Calculated properties

PtMgBaGe2 (100) surface [I-4m2], 4.4 Å slab
functional: SG4
calculated band-gap energy: 0.00 eV

ordered Sn0.5Ge0.25Si0.25 [P2_1/m]
functional: r2SCAN meta-GGA
remark: doubtful: the gap is so narrow that the bands may be inverted
reciprocal of the direction-averaged inverse hole effective mass: 0.052 m₀

ordered Mg0.2Hg0.8Te [R3m]
functional: HSE06 hybrid DFT
calculated band-gap energy: 0.28 eV

PdRu3Sc4 [P4/mmm], neutral Ru vacancy (V_Ru) (site 3 of 3), supercell size: 32 atoms
functional: r²SCAN+SOC
DOS near E_F (about ±0.4 eV): 0.492 states/eV per atom